DFT results

r2SCAN+SOC gives the Ta-Mo compound Ta3Mo (space group #129) (remark: doubtful: it includes the strain energy of another functional's geometry) an E_form of -0.11 eV/atom.

AM05 predicts that a (110) film of La2AlSi (about 10 Å thick (on the ordered crystal's own axes)) has a vacuum work function of 2.19 eV.

GGA-PBEsol predicts that PdAu3Sn6 (space group P21/c) has a lowest zone-center optical phonon frequency (negative if imaginary) of 19.16 cm⁻¹.

r²SCAN predicts that Ni_W in 2H-WTe2 (sublattice concentration 1/8) (remark: doubtful: the moment doesn't fit the electron count, so bands are partly filled on this k-mesh) has a net spin magnetic moment per cell of 1.111 μ_B and a maximum site-projected spin moment of 0.454 μ_B.

GGA-PBEsol gives the Ti-Ta-Mo-Co compound Ti2TaMoCo8 (space group #25) a DOS within ~0.4 eV of E_F of 1.491 states/eV per atom, a spin polarisation near the Fermi level of -9.33 % and a maximum site-projected spin moment of 0.383 μ_B.

GGA-PBEsol predicts that the Ru-Ag-Ir-Pd compound RuAg6IrPd (space group #44) has a theoretical density of 12.22 g/cm³, a mean nearest-neighbor separation of 2.680 Å, a lattice parameter a of 4.083 Å, a b-axis length of 8.464 Å, a unit-cell parameter c of 8.230 Å and a mean separation ⟨d⟩ between palladium and its 12 closest neighbors of 2.831 Å.

r²SCAN gives the (100) surface of BaNiGe (space group P4/nmm) (10.3 Å film) a vacuum work function of 2.65 eV.

GGA-PBEsol predicts that neutral Al_W in W-Fe-Al compound WFe4Al (space group #216) (24 atoms per supercell) has a DOS within ~0.4 eV of E_F of 0.930 states/eV per atom, a spin polarisation near the Fermi level of -7.10 %, a net spin magnetic moment per cell of 24.2 μ_B and a maximum site-projected spin moment of 1.631 μ_B.

MACE-MPA-0 (machine-learned potential) predicts that the (110) facet of Mn-Au-Zn compound MnAu2Zn (space group #225) (6.6 Å thick film) has a surface energy γ of 0.80 J/m^2.

GGA-PBEsol gives neutral Au_Mg (next to 2 Au and 10 Mg) in Mg-Au compound Mg7Au (space group #225) (64-atom supercell, Au-rich conditions) a formation energy of -1.24 eV.

BEEF-vdW gives the (100) facet of Ca-Au-In-Ga compound CaAuInGa (space group #12) (5.2 Å thick film) (remark: doubtful: it includes the strain energy of another functional's geometry) a surface energy γ of 0.71 J/m^2.

LDA gives a (001)-oriented film of Zr-Nb-Bi compound Zr3NbBi (≈11-Å-thick layer with the outermost Bi substituted by Sb, indices in the ordered crystal's lattice basis) a DOS within ~0.2 eV of E_F of 1.305 states/eV per atom.

HSE gives a neutral Pd vacancy (site 6 of 7) in Pd14ZnAs (space group Amm2) (32-atom cell) a DOS within ~0.4 eV of E_F of 0.714 states/eV per atom.

GGA-PBEsol gives a neutral Te-on-In antisite in a sheet of AuInTe2 (32-atom cell) an E_vac − E_CBM of 4.43 eV.

HISS gives an isolated sheet of ZrSn2S5Se (space group #8) (1-layer-thick film) an electron effective mass of 0.96 mₑ.

HSE gives the (0001) facet of Ag-In compound Ag4In (space group #166) (11.7 Å thick film) (remark: doubtful: it includes the strain energy of another functional's geometry) a surface energy γ of 0.84 J/m^2.

GAM predicts that the (010) facet of vanadium tantalum oxide (VTaO4) (space group #14) (9.4 Å thick film) has a net spin moment of 0.33 μ_B/atom.

r²SCAN predicts that barium indium antimonide (Ba3In2Sb4) (space group #12) has an E_form of -0.93 eV/atom.

GGA-PBEsol predicts that a (100)-oriented film of tantalum tungsten oxide (TaWO4) (t_film ≈ 8 Å, surface ∥ parent {001}_tet, Nb replacing the outermost Ta) (remark: doubtful: the cells may differ in a second way, such as a distortion that only some of them made, so their differences needn't come from the stated change) has a DOS within ~0.2 eV of E_F of 0.304 states/eV per atom.

MS0 predicts that Mo5S3Se7 (space group #8) has a hole effective mass (harmonic mean over directions) of 0.886 mₑ.

HSE gives the (0001) facet of strontium manganese nitride (Sr3MnN3) (space group #176) (13.0 Å thick film) a net spin moment of 0.17 μ_B/atom.

HSE03 predicts that Pb_Ga (site 2 of 2) in scandium gallium oxide (Sc9Ga3O2) (space group #164) (sublattice concentration 1/6) has a DOS within ~0.4 eV of E_F of 0.783 states/eV per atom.

HSEsol gives neutral V_Ta in Ta-Mo compound Ta2Mo3 (space group #166) (35 atoms per supercell) a DOS within ~0.4 eV of E_F of 0.515 states/eV per atom.

BEEF-vdW gives the Fe-Rh-Pt compound Fe2Rh2Pt5 (space group #69) a theoretical electronic band gap of 0.00 eV.